formula, space group, system, functional, remark, result, experimental value
cesium scandium hafnium nitride (CsScHf3N5), "C2/m, monoclinic", (0 0 1) surface, r2SCAN+rVV10, -, specific surface energy 0.14 J/m², -
bismuth molybdenum oxide (Bi6Mo2O15), "P1, triclinic", -, r2SCAN+rVV10, -, crystal density 8.02 g/cm^3; energy of cohesion 4.65 eV/atom, Bi6Mo2O15 (P2/c): density = 7.6 g/cm³ (single crystal)
strontium cadmium oxide (SrCdO2), "R-3m, rhombohedral", -, HSE06, or more, minimum vertical separation between the two lowest conduction bands near the CBM (HSE06) 3 eV, -
calcium cerium aluminum oxide (CaCeAlO4), "I4mm, tetragonal", H(i) defect, r2SCAN+U, may include the filling of a band, H binding energy (one added atom) -1.18 eV, -
cubic MgO2, -, -, r2SCAN+rVV10, -, V/N 9.3 Å³ per atom, -
BaScGa intermetallic, "P-62m, hexagonal", (11-21) surface, PBEsol, -, specific surface energy 0.65 J/m², -
AlB2-type NbB2 (10-11) surface, "P6/mmm, hexagonal", -, r2SCAN, -, work function 4.36 eV, "NbB2 (P6/mmm): work function = 3.65 eV (probably effective work function, type uncertain, thermionic emission)"
Sc2HfCo4Ge2Si2, Immm, -, r2SCAN, -, bulk elastic modulus 140 GPa, -
strontium zinc oxide (Sr2ZnO3), "Immm, orthorhombic", -, HSE06, -, theoretical minimum direct band gap 2.47 eV; theoretical band gap including spin-orbit coupling 2.41 eV, -
InMo3S3, P63/m, -, r2SCAN+rVV10, -, weighted surface energy of the Wulff shape 0.40 J/m²; Wulff shape flatness 1; Wulff shape elongation 4.62; sphericity Ψ of the equilibrium particle shape 0.73; formation energy ΔEf for a 5 nm crystallite -0.521 eV/atom, -
barium iridium oxide (Ba4IrO6), "R-3c, rhombohedral", -, "r2SCAN, with faces that a learned potential relaxed and DFT didn't", -, E_form of a 5 nm particle from MLFF-relaxed slabs not re-relaxed in DFT -2.251 eV/atom, -
Sn4ZnPt5Pd4Sc5 (1 0 1) surface, "I-4, tetragonal", -, LDA, -, specific surface energy 1.54 J/m², -